Calculated properties

PBEsol predicts that Nb3In [P4/mmm] has an elastic constant C33 of 195.6 GPa, an elastic constant C44 of 69.59 GPa, a Poisson's ratio (Hill average) of 0.325, a longitudinal speed of sound in a polycrystal of 5.161 km/s, a transverse speed of sound in a polycrystal of 2.629 km/s and an elastic Debye temperature of 332.6 K.

r²SCAN gives Bi<sub>2</sub>CaMgRb<sub>2</sub> [#115] an elastic constant C33 of 29.46 GPa, an elastic constant C44 of 7.34 GPa, a Poisson's ratio (Hill average) of 0.260, a longitudinal speed of sound in a polycrystal of 2.716 km/s, a transverse speed of sound in a polycrystal of 1.546 km/s and an elastic Debye temperature of 150.5 K.

PBEsol predicts that Al<sub>3</sub>Te<sub>2</sub> [#166] has an elastic constant C33 of 94.80 GPa, an elastic constant C44 of 37.16 GPa, a Poisson's ratio (Hill average) of 0.294, a longitudinal speed of sound in a polycrystal of 4.369 km/s, a transverse speed of sound in a polycrystal of 2.361 km/s and an elastic Debye temperature of 273.5 K.

HSE06 gives C<sub>2</sub>CoIrNi<sub>4</sub>Zn<sub>2</sub> [#139] an elastic constant C33 of 551.3 GPa, an elastic constant C44 of 79.62 GPa, a Poisson's ratio (Hill average) of 0.321, a longitudinal speed of sound in a polycrystal of 5.993 km/s, a transverse speed of sound in a polycrystal of 3.078 km/s and an elastic Debye temperature of 464.1 K.